Task: estimate the rev-vdW-DF2 result for Rh(C₂H₅)(PF₃)₂ on Rh(111) (remark: some starts fell apart, so it may be short-lived).
Answer: minimum Rh-Rh bond length between adsorbate and surface 2.50 Å, shortest P–Rh bond length between adsorbate and surface 2.18 Å, Rh–C bond length in the adsorbate 2.09 Å, C–C bond distance in the adsorbate 1.51 Å, d_max(Rh-P) within the adsorbate 2.60 Å and d_max(F-P) within the adsorbate 1.62 Å